Calculated properties

M05 run on monoclinic Hg2Zn2S3Se (space group No. 6), neutral S monovacancy (site 1 of 3), 32 atoms per supercell finished: calculated widest gap in the density of states around E_F = 3.043 eV, calculated energy gap between occupied and unoccupied states = 3.043 eV
GGA-PBEsol run on trigonal MgZn2P2 (space group No. 164) finished: elastic tensor component C13 = 36.97 GPa, elastic tensor component C33 = 143.1 GPa, elastic tensor component C44 = 31.19 GPa, ν (Hill average) = 0.273, polycrystalline P-wave velocity = 5.681 km s⁻¹, polycrystalline shear wave velocity = 3.173 km s⁻¹